{"formula": "rhombohedral SnCdMg₃SiO₈", "sg": "R3m", "xc": "r2SCAN", "volume per atom [Å^3/atom]": 11.1}
{"formula": "rhombohedral ordered Mg₀.₅Zn₀.₅O (112̄0) surface", "sg": "R3m", "case": "film thickness 6.5 Å", "xc": "PBE+D3(BJ)", "remark": "doubtful: it includes the strain energy of another functional's geometry", "surface energy σ [J/m^2]": 1.51}